Bi3SbTe6 in No. 160, -1.5% biaxial strain in the (0001) plane by r2SCAN+D3(BJ) -> E(ε) − E(0) 3.495 meV per atom, half-trace of the in-plane stress tensor (compression negative) -1.088 GPa
FeCoB2 in No. 31, -1% biaxial strain in the (010) plane by SevenNet-0 (machine-learned potential) -> E(ε) − E(0) 1.703 meV per atom, half-trace of the in-plane stress tensor (compression negative) -3.532 GPa
SiGe3 in No. 115, -3% biaxial strain in the (001) plane by revPBE (remark: doubtful: it includes the strain energy of another functional's geometry) -> E(ε) − E(0) 40.31 meV per atom
germanium monosulfide in No. 160, +1% uniaxial strain along [0001] by MACE-MPA-0 (machine-learned potential) -> E(ε) − E(0) 0.134 meV per atom, uniaxial normal stress (compression negative) 0.199 GPa
ScAlIn2O6 in R3, -4.5% uniaxial strain along [0001] by PBE -> E(ε) − E(0) 14.39 meV per atom, uniaxial normal stress (compression negative) -8.697 GPa
In3GaTeSe3 in No. 156, -2.4% uniaxial strain along [1-100] by PBE+D3(BJ) -> E(ε) − E(0) 2.822 meV per atom, uniaxial normal stress (compression negative) -1.229 GPa
In3GaN4 in No. 186, +2% biaxial strain in the (10-10) plane, other dimensions held by MACE-MPA-0 (machine-learned potential) -> E(ε) − E(0) 10.19 meV per atom, half-trace of the in-plane stress tensor (compression negative) 5.234 GPa
lanthanum indate in No. 167, +2% uniaxial strain along [0001] by PBE -> E(ε) − E(0) 2.578 meV per atom, uniaxial normal stress (compression negative) 2.722 GPa
CdZnS2 in No. 115, -4.5% biaxial strain in the (001) plane by PET-MAD-S 1.6 (machine-learned potential) -> E(ε) − E(0) 19.67 meV per atom, half-trace of the in-plane stress tensor (compression negative) -3.340 GPa
LaZrBr2, sheet, +3.6% biaxial strain in its plane by PET-OMat-S (machine-learned potential) -> E(ε) − E(0) 17.92 meV per atom, average in-plane stress σ2D (+ tensile, − compressive) 2.413 N/m
SnPbSi2Ge4 in No. 82, -1% biaxial strain in the (001) plane by r2SCAN -> E(ε) − E(0) 1.909 meV per atom, half-trace of the in-plane stress tensor (compression negative) -1.143 GPa
WMoSe4 in No. 187, +1.5% biaxial strain in the (0001) plane by PET-OMat-S+D3(BJ) (machine-learned potential) -> E(ε) − E(0) 5.875 meV per atom, half-trace of the in-plane stress tensor (compression negative) 3.115 GPa
hexagonal lithium phosphide in No. 194, +1% biaxial strain in the (11-20) plane by r2SCAN -> E(ε) − E(0) 0.889 meV per atom, half-trace of the in-plane stress tensor (compression negative) 0.988 GPa
Ga5P3As2 in No. 160, -1.2% biaxial strain in the (0001) plane by PET-MAD-S 1.6+D3(BJ) (machine-learned potential) -> E(ε) − E(0) 3.378 meV per atom, half-trace of the in-plane stress tensor (compression negative) -2.183 GPa
Ba2TiTaO6 in No. 123, -1% biaxial strain in the (100) plane by PET-OMat-S (machine-learned potential) -> E(ε) − E(0) 2.897 meV per atom, half-trace of the in-plane stress tensor (compression negative) -3.415 GPa
HfNbO4 in No. 115, +2% uniaxial strain along [001], other dimensions held by PET-OMat-S (machine-learned potential) -> E(ε) − E(0) 3.108 meV per atom, uniaxial normal stress (compression negative) 4.346 GPa